DFT results

Q: What does HSE06 (partly with r²SCAN force constants) + T-matrix and Boltzmann transport give for Ir on Si's site in 4H-SiC (P63mc) (4H polytype, hexagonal (h) Si site, charge +1, no free-carrier scattering, 1e20 defects/cm³) (remark: the same calculation in r2SCAN missed its lab check on dopants that give free carriers; the defect's scattering is probably a little low; from a small supercell, whose images affect the defect strongly)?
A: The avg. phonon-defect relaxation rate 1/τ_def (f = 2 THz) is 5.6 ns⁻¹, the avg. phonon-defect relaxation rate 1/τ_def (f = 3 THz) is 230 ns⁻¹, the avg. phonon-defect relaxation rate 1/τ_def (f = 4 THz) is 410 ns⁻¹, the avg. phonon-defect relaxation rate 1/τ_def (f = 6 THz) is 65 ns⁻¹, the avg. phonon-defect relaxation rate 1/τ_def (f = 8 THz) is 59 ns⁻¹ and the avg. phonon-defect relaxation rate 1/τ_def (f = 12 THz) is 83 ns⁻¹.